First-principles data

- As substituting for Ga near the interface of Al2O3 with the cation-terminated In0.5Ga0.5As(001) surface, at 6.5 Å into In0.5Ga0.5As off interface 1, the cation-terminated In0.5Ga0.5As (001) upper face bordering Al2O3, with bonds to 4 As: HSE (remark: one site in one model; shallow levels aren't counted) stable charge with the Fermi level at the VBM of In0.5Ga0.5As 1 e, stable charge with the Fermi level at the CBM of In0.5Ga0.5As 0.00 e